Simulation summary

DFT-LDA predicts that Ti6NbMo2Ni3 (space group Cmmm) (remark: doubtful: it includes the strain energy of another functional's geometry) has an energy of mixing from Ti2NbNi and Ti2MoNi in the P4/mmm structure of 6.500 meV/atom.